DFT results

| formula | space group | system | theory | remark | result |
|---|---|---|---|---|---|
| triclinic Ge4 K2 Rb5 Sr1 Zn4 | P1 | pair in the close arrangement | HSE12s | doubtful | M_tot per cell 2 μB |
| rhombohedral C1 Cs1 O3 | R-3c | neutral cesium monovacancy (V_Cs), supercell size: 40 atoms | WC | doubtful: the moment doesn't fit the electron count, so bands are partly filled on this k-mesh | M_tot per cell 3.298 μB; maximum atom-resolved spin moment 0.188 μB |
| hexagonal Al3 Ge2 Mn1 Y3 | P-62m | neutral yttrium monovacancy (V_Y), supercell size: 27 atoms | HSE12s | not the ground state; doubtful | M_tot per cell 10.71 μB |
| Rb3PtH5 | P4/mbm | neutral Rb vacancy (8-fold site), 36-atom cell | PBEsol | - | M_tot per cell 1 μB; maximum atom-resolved spin moment 0.245 μB |
| monoclinic Al1 Cs1 Te2 | C2 | antimony substituting for tellurium (Sb_Te) (4-fold site), on 1 of 16 sublattice sites | HLE17 | - | M_tot per cell 1 μB; maximum atom-resolved spin moment 0.370 μB |
| fergusonite YNbO4 | C2/c | C substituting for O (4-fold site), 1 in 16 | PBEsol | - | M_tot per cell 2 μB; maximum atom-resolved spin moment 0.965 μB |
| Li2InGaS4 | I-4 | Sn substituting for In, 1 in 4 | LDA | doubtful | M_tot per cell 0.004 μB; maximum atom-resolved spin moment 0.001 μB |
| trigonal Ba1 Cu2 Ge1 S4 | P3121 | neutral hydrogen interstitial (H_i), supercell size: 24 atoms | r2SCAN+D3(BJ)-ATM | - | M_tot per cell 1 μB; maximum atom-resolved spin moment 0.191 μB |
| orthorhombic Ga1 Ni1 O4 Zn1 | Imma | mercury substituting for zinc (Hg_Zn), on 1 of 4 sublattice sites | HSE06 | - | M_tot per cell 4 μB; maximum atom-resolved spin moment 1.262 μB |
| Al6C3N2 | R-3m | Co substituting for Al (next to 3 C), 1 in 18 | r2SCAN+rVV10 | doubtful: the moment doesn't fit the electron count, so bands are partly filled on this k-mesh | M_tot per cell 1.625 μB; maximum atom-resolved spin moment 1.366 μB |
| Zn4Se3Te | Pmm2 | Bi substituting for Te, 1 in 4 | optB86b-vdW | doubtful | M_tot per cell 0.349 μB; maximum atom-resolved spin moment 0.072 μB |
| monoclinic Ba2 O9 V3 | P21 | lanthanum substituting for barium (La_Ba) (10-fold site), on 1 of 4 sublattice sites | r2SCAN | - | M_tot per cell 3 μB; maximum atom-resolved spin moment 1.252 μB |